Compound  Case  Functional  Remark  CBM depth below vacuum [eV]
MoS2  free-standing 2D crystal, in-plane strain: -0.8%, biaxial  GGA-PBE  -  4.1
Al2BN3  sheet, +1% biaxial strain in its plane  PBE+D3  -  1.7
ZrSSe  free-standing 2D crystal, using the SnSSe cell parameters  r²SCAN  -  5.3
Mo2SeTe3  free-standing 2D crystal, uniaxial strain εxx = +0.5%, x ∥ shortest lattice vector  GGA-PBEsol  doubtful  4.0
YSb3Te6  free-standing 2D crystal  BLYP  doubtful  4.0
W2SeTe3  free-standing 2D crystal, uniaxial strain of +3% in the sheet plane, transverse to the shortest primitive vector  LDA  doubtful  3.8
BiInSb4Te9  free-standing 2D crystal, in-plane strain: +1.6%, biaxial  GGA-PBE  doubtful  4.3
GaS  free-standing 2D crystal  PBE+D3(BJ)  -  3.8
CoCl2  free-standing 2D crystal, in-plane strain: +3.6%, biaxial  GGA-PBE  -  6.0
GaSe  free-standing 2D crystal, in-plane strain: +2.25%, biaxial  SCAN  -  4.1
Sn5S9Se  free-standing 2D crystal, in-plane strain: +3%, biaxial  GGA-PBE  doubtful  5.3
InTe  free-standing 2D crystal  GGA-PBE  -  4.0
PtTe2  free-standing 2D crystal  HSE06  -  4.0
Bi2ScIn3Sb2Te12  free-standing 2D crystal, in-plane strain: +3%, biaxial  HSEsol  -  5.1
MoSSe  free-standing 2D crystal  GGA-PBEsol  -  4.0
SnZnSe2  free-standing 2D crystal  GGA-PBE  doubtful  4.1
BiSb3Se2Te4  free-standing 2D crystal, ΔL/L0 = +1.6% along the in-plane direction orthogonal to a shortest lattice vector, other dimensions clamped  GGA-PBEsol  -  4.5
CaH4MgO4  free-standing 2D crystal, using the CaH4CdO4 cell parameters  optB88-vdW  -  1.2
VS2  free-standing 2D crystal, using the VSe2 cell parameters  GGA-PBE  -  5.6
Mo2SSe3  free-standing 2D crystal  RPBE  doubtful  3.8
As2Se3  free-standing 2D crystal  GGA-PBE  -  4.5
SiPH6F  free-standing 2D crystal  LDA  doubtful  2.6
ZrSnS2Se2  free-standing 2D crystal, in-plane strain: +2%, biaxial  GGA-PBEsol  -  6.2
BiSb3S6  sheet, +1.6% biaxial strain in its plane  HSE06  -  5.0
P2O3  free-standing 2D crystal  GGA-PBE  -  2.6
Sc4Te3Se3  free-standing 2D crystal  WC  -  4.9
W2MoSe6  free-standing 2D crystal, using the W2MoS6 cell parameters  GGA-PBEsol  -  3.7
ScTeCl  free-standing 2D crystal, using the GaTeCl cell parameters  GGA-PBEsol  -  5.3
ZnSnS2  free-standing 2D crystal  GGA-PBE  doubtful  4.3
YI3  sheet, on the lattice of SbI3  LDA  -  3.9
SnS2  free-standing 2D crystal  GGA-PBEsol  -  5.2
TlGaSSe  free-standing 2D crystal  r²SCAN  doubtful  4.2